Simulation summary

At the PBE+D3 level, a sheet of In4Ga2Se5S shows an electron effective mass of 0.19 m0.